Computed values

IGZO (InGaZnO$_{4}$) (P2/m), In vacancy, with an ordered cation distribution, In sublattice site surrounded by 6 O at 2.19 Å on average, net spin moment 2 μB when the charge is -1 and 1 μB when it is -2; HISS (remark: one charge is never the lowest (negative U); from an extrapolated curve; such barriers missed their lab check, and real ones can be far lower); classical capture barrier from the configuration-coordinate curves (hole capture at charge -2): 0.09 eV
m-hafnium oxide, interstitial H adjacent to interstitial F, total magnetic moment 1 μB for q = +1 and 0 μB for q = 0; HISS (remark: such barriers missed their lab check, and real ones can be far lower); classical capture barrier from the configuration-coordinate curves (electron capture at charge +1): 1.69 eV; Marcus capture barrier (electron capture at charge +1): 1.73 eV